Simulation summary

Calculations on MeNH2 adsorbed on Ru(0001), with a full layer of H in fcc hollows (coverage 0.99 per nm², intact) with r2SCAN+rVV10 yield a minimum N-Ru distance between adsorbate N and surface Ru of 2.39 angstrom, a maximum change in C–N bond length upon adsorption of 0.006 angstrom, a maximum change in C–H bond length upon adsorption of -0.005 angstrom and a maximum change in N–H bond length upon adsorption of 0.004 angstrom.